At the DD-RSH-CAM level, Ce_Zr in ordered Hf0.5Zr0.5O2 (P21) (an ordered alloy) (remark: this charge state isn't settled) shows a nearest-neighbour Ce–O distance, charge state +2 of 2.10 Å, an off-center displacement of Ce (charge state +2) of 0.17 Å, a nearest-neighbour Ce–O distance, charge state 0 of 2.11 Å, an off-center displacement of Ce (charge state 0) of 0.09 Å, a nearest-neighbour Ce–O distance, charge state -1 of 2.20 Å and an off-center displacement of Ce (charge state -1) of 0.12 Å.